{"formula": "Ga2Te5", "sg": "I4/m", "case": "under uniaxial strain of +3% in the [100] direction, other dimensions fixed", "xc": "r2SCAN meta-GGA", "energy relative to the unstrained structure [meV/atom]": 3.254, "longitudinal stress in uniaxial tension (+) or compression (−) [GPa]": 1.111}
{"formula": "TeF6", "sg": "Im-3m", "case": "6 GPa", "xc": "r2SCAN+D3(BJ)", "calculated minimum vertical band gap [eV]": 5.672}
{"formula": "Ag2Cu5", "sg": "R-3m", "xc": "EAM (force field)", "remark": "without LO-TO splitting", "ω_max(Γ) [cm⁻¹]": 258}
{"formula": "Mg3Cd2Zn3O8", "sg": "Cm", "case": "12 GPa", "xc": "WC", "average electron effective mass [m0]": 0.22}
{"formula": "W4AuGeC2", "sg": "P-6m2", "xc": "DFT (PBEsol)", "elastic constant C33 [GPa]": 373.6, "elastic constant C44 [GPa]": 93.70, "VRH Poisson's ratio": 0.346, "longitudinal sound speed in the polycrystalline material [km s⁻¹]": 4.864, "polycrystalline transverse sound velocity [km s⁻¹]": 2.357, "Debye temperature (elastic) [K]": 331.8}
{"formula": "RbLa2TlSe4", "sg": "P-6m2", "xc": "rMS-RPBEl", "enthalpy of formation [eV per atom]": -1.6}
{"formula": "ordered Ga0.8Al0.2As", "sg": "I-4", "xc": "DFT-LDA", "enthalpy of formation [eV per atom]": -0.3}
{"formula": "Ge2SnSiO8", "sg": "Pmmm", "case": "+2% [001] uniaxial strain", "xc": "HSE06 hybrid DFT", "calculated minimum vertical band gap [eV]": 3.394}